Computed values

When an O atom (bonded to 1 In, 1 Ga and 1 Zn; 3.46 Å from the defect) at an O vacancy holding one H (charge -1; as H on metal; the missing O was bonded to 2 In and 1 Zn; nearest metals In at 1.9 Å, In at 2.0 Å, In at 2.6 Å, Ga at 3.2 Å and Ga at 3.3 Å) in amorphous InGaZnO4 (cooled at 270 K/ps) is calculated with r²SCAN (remark: such values missed their lab check; a learned potential made the glass; metals trap two of the electrons, and in HSE06 such forms are almost never as stable as charge +1; includes a lasting rearrangement of the glass), the electric quadrupole coupling constant C_Q of the O-17 nucleus is 4.30 MHz and the asymmetry parameter η of the electric field gradient tensor is 0.07. We ran HSE06 on r2SCAN geometries on an O atom (bonded to 3 In and 1 Ga; 2.24 Å from the defect) at interstitial H (charge +1; as a hydroxyl; nearest metals Ga at 2.4 Å, Zn at 2.6 Å, In at 2.7 Å, Ga at 2.8 Å and In at 2.9 Å) in amorphous In-Ga-Zn oxide (In:Ga:Zn = 2:2:1) (remark: such values missed their lab check; a learned potential made the glass) and found that its electric quadrupole coupling constant C_Q of the O-17 nucleus is -2.93 MHz. When an O atom (bonded to 4 In at 2.17 to 2.24 Å) in a-In–Ga–Zn–O with cation ratio In:Ga:Zn = 4:2:3 (melt-quench model no. 2, without defects) is calculated with LAK on r2SCAN geometries (remark: such values missed their lab check; a learned potential made the glass), the electric quadrupole coupling constant C_Q of the O-17 nucleus is -1.98 MHz. We ran r2SCAN with semicore states on an O atom (bonded to 4 In at 2.11 to 2.63 Å) in amorphous In-Ga-Zn oxide (In:Ga:Zn = 4:1:1) (defect-free, quenched sample 4) (remark: such values missed their lab check; a learned potential made the glass) and found that its electric quadrupole coupling constant C_Q of the O-17 nucleus is -3.31 MHz.